Computed values

formula; symmetry; case; method; remark; substitutional energy [eV]
CdHg3Se4; I-42m; Cl substituting for Se, 1 in 16; HSE06; -; -0.05
Ga3AlSeTe5; Cm; S substituting for Se, 1 in 5; HSE06; doubtful: it includes the strain energy of another functional's geometry; -0.03
ZrNi₂Si₂; I4/mmm; titanium substitutional on zirconium (TiZr), site fraction 1/5; HSE06; -; 1.21
Cd₃S₂Se; Fdd2; tellurium substitutional on selenium (TeSe), site fraction 1/4; SevenNet-0 (machine-learned potential); -; 0.42
Zr3CoNiSi3; Amm2; Au substituting for Ni, 1 in 6; HSE06; -; 1.05
NbTi₂SiC₄; P3m1; nitrogen substitutional on carbon (NC) (next to 3 Si and 1 Ti), site fraction 1/16; r²SCAN+SOC; doubtful: it includes the strain energy of another functional's geometry; -1.19
W₂Ru₅Co; Amm2; molybdenum substitutional on tungsten (MoW) (site 1 of 2), site fraction 1/8; HSE06; doubtful: it includes the strain energy of another functional's geometry; 0.09
Zr₂Sn₃S₁₀; P3̄m1; aluminum substitutional on tin (AlSn) (site 2 of 2), site fraction 1/9; r²SCAN+D3(BJ); -; -0.32
wurtzite-derived ZnSiN₂; -; antimony substitutional on nitrogen (SbN) (site 2 of 2), site fraction 1/16; r2SCAN; -; 7.20
TiCoAs; Pnma; Zr substituting for Ti, 1 in 8; r2SCAN; -; -0.08
Ga₂AlAs₃; Cc; carbon substitutional on arsenic (CAs) (site 3 of 3), site fraction 1/24; HSE06; doubtful: it includes the strain energy of another functional's geometry; 3.06
Cd₂Hg₂ZnS₅; F222; gallium substitutional on mercury (GaHg), site fraction 1/6; MACE-MPA-0+D3(BJ) (machine-learned potential); -; -1.00
CdAs₂; I4₁22; gold substitutional on arsenic (AuAs), site fraction 1/16; PET-OMat-S (machine-learned potential); -; 0.91
SrAuAs; P63/mmc; Se substituting for As, 1 in 8; PET-OMat-S (machine-learned potential); -; -0.34
2H-ScCuO2; P63/mmc; Si substituting for O, 1 in 16; r2SCAN; -; 7.59
Sc₂Pd₉Te; P4/mmm; selenium substitutional on tellurium (SeTe), site fraction 1/4; HSE06; doubtful: it includes the strain energy of another functional's geometry; 0.72